We ran r2SCAN on B on Ga's site in Ga3AlP4 [P-43m] (an ordered alloy) and found that its boron Bader net charge at a total defect charge of 0 is 0.56 e.

When a B atom occupying a Sb lattice site in AlGaSb$_2$ [P$\bar{4}$m2, no. 115] (an ordered alloy) is calculated with r2SCAN+rVV10, the boron Bader net charge at a total defect charge of -2 is -1.74 e.